Computed values

Crystal & Symmetry & Case & Theory & Remark & E_f [eV] \\
\hline
NbRhPtZn & No. 119 & neutral antisite Zn on the Pt sublattice, 32-atom supercell, referenced to the pure elements & DFT (PBEsol) & - & 1.49 \\
AgZn2GaO4 & I-42m & neutral Ag vacancy, 32-atom cell, from the pure elements & DFT (PBEsol) & - & 0.76 \\
Sc3C & R-3m & neutral C vacancy, 36-atom cell, Sc-rich & DFT-LDA & doubtful: it includes the strain energy of another functional's geometry & 0.39 \\
Cd2Hg3Se2Te3 & No. 8 & neutral vacant Te site (next to 4 Cd), 30-atom supercell, referenced to the pure elements & DFT (PBEsol) & - & 2.43 \\
Ba3SrFe2O9 & P-3m1 & neutral O vacancy (6-fold site), 45-atom cell, from the pure elements & optB88-vdW & not the ground state; doubtful: it includes the strain energy of another functional's geometry & 2.09 \\
BaSr2AlO & No. 47 & neutral vacant O site, 30-atom supercell, referenced to the pure elements & r2SCAN meta-GGA & - & 6.53 \\
Sc4IrPd3 & P4/mmm & neutral Ir-on-Sc antisite (next to 4 Ir, 4 Pd and 6 Sc), 32-atom cell, from the pure elements & r2SCAN meta-GGA & doubtful & 2.41 \\
Li2CaGe & No. 225 & neutral Li interstitial, 64-atom supercell, referenced to the pure elements & PET-MAD-S 1.6 (machine-learned potential) & - & 1.92 \\
Cd2Hg2SeTe3 & No. 38 & neutral antisite Te on the Cd sublattice (next to 2 Se and 2 Te), 32-atom supercell, referenced to the pure elements & TPSS & doubtful: it includes the strain energy of another functional's geometry & 2.47 \\
Cs4FeO3 & P-1 & neutral O vacancy (7-fold site), 32-atom cell, from the pure elements & r2SCAN meta-GGA & - & 4.99 \\
Ti3TaGe2Si6 & No. 21 & neutral antisite Si on the Ge sublattice, 24-atom supercell, referenced to the pure elements & SCAN+rVV10 & doubtful: it includes the strain energy of another functional's geometry & -0.14 \\
In6Al2P5Sb3 & Pm & neutral P vacancy (site 4 of 5), 32-atom cell, from the pure elements & r2SCAN+D3(BJ)-ATM & doubtful & 2.26 \\
ScTiPd6 & No. 123 & neutral vacant Pd site (next to 8 Pd and 4 Ti), 32-atom supercell, referenced to the pure elements & AM05 & doubtful: it includes the strain energy of another functional's geometry & 2.33 \\
Mg3HfNi8 & No. 8 & neutral vacant Ni site (site 1 of 4), 36-atom supercell, referenced to the pure elements & DFT (PBEsol) & - & 1.85 \\
Pt2SSe & No. 115 & neutral vacant Pt site, 32-atom supercell, referenced to the pure elements & vdW-DF-cx & doubtful: it includes the strain energy of another functional's geometry & 1.53 \\
RhCu2Al3 & P-3m1 & neutral N interstitial, 36-atom cell, from the pure elements & DFT (PBEsol) & - & 0.78 \\
MgPd2As & No. 62 & neutral vacant Mg site, 32-atom supercell, referenced to the pure elements & DFT (PBEsol) & - & 2.27 \\
Y3Zr3TaN8 & R-3m & neutral Y interstitial, 60-atom cell, from the pure elements & r2SCAN+SOC & doubtful & -3.20 \\
Sn2Ge3SeTe4 & No. 8 & neutral vacant Ge site (site 3 of 3), 30-atom supercell, referenced to the pure elements & HSE06 hybrid DFT & doubtful: it includes the strain energy of another functional's geometry & 0.45 \\
Ca8AuBi5 & No. 82 & neutral Bi interstitial, 28-atom supercell, referenced to the pure elements & SCAN+rVV10 & doubtful: it includes the strain energy of another functional's geometry & -0.28 \\
WFePd6 & P4/mmm & neutral Pd-on-Fe antisite, 32-atom cell, from the pure elements & HSE06 hybrid DFT & doubtful: it includes the strain energy of another functional's geometry & -0.93 \\
Pb2SeTe & No. 141 & neutral vacant Pb site, 32-atom supercell, referenced to the pure elements & DFT-LDA & doubtful: it includes the strain energy of another functional's geometry & 2.19 \\
Rb2NaNbOF5 & No. 107 & neutral vacant Rb site, 30-atom supercell, referenced to the pure elements & vdW-DF3-opt1 & doubtful: it includes the strain energy of another functional's geometry & 1.34 \\
Cu4InSb & F-43m & neutral Cu-on-In antisite, 24-atom cell, from the pure elements & mBEEF & doubtful & -0.11 \\
AgCu2Al & P4mm & neutral Al vacancy, 32-atom cell, from the pure elements & PET-MAD-S 1.6 (machine-learned potential) & - & 1.26 \\
Pb3TeO4I2 & No. 5 & neutral vacant Pb site (site 3 of 3), 30-atom supercell, referenced to the pure elements & HSE06 hybrid DFT & doubtful: it includes the strain energy of another functional's geometry & 4.59 \\
Sc2Zr2BiAs & No. 107 & neutral antisite Zr on the Sc sublattice (9-fold site), 30-atom supercell, referenced to the pure elements & r2SCAN+SOC & - & 0.20 \\
MgPd7Te2 & No. 139 & neutral Pd interstitial, 30-atom supercell, referenced to the pure elements & TM & doubtful: it includes the strain energy of another functional's geometry & -0.38 \\
Ag2CrGaF8 & No. 65 & neutral vacant Ag site, 24-atom supercell, referenced to the pure elements & HSE06 hybrid DFT & doubtful: it includes the strain energy of another functional's geometry & 1.99 \\
Mo2RuAl5 & No. 123 & neutral vacant Al site (next to 8 Al and 4 Mo), 32-atom supercell, referenced to the pure elements & DFT (PBEsol) & - & 1.55 \\
Hf2InN & No. 194 & neutral antisite Hf on the In sublattice, 32-atom supercell, referenced to the pure elements & HSE06 hybrid DFT & doubtful: it includes the strain energy of another functional's geometry & 0.77 \\
Nb2VWC3 & No. 160 & neutral Nb interstitial, 28-atom supercell, referenced to the pure elements & r2SCAN+SOC & doubtful: it includes the strain energy of another functional's geometry & 4.21 \\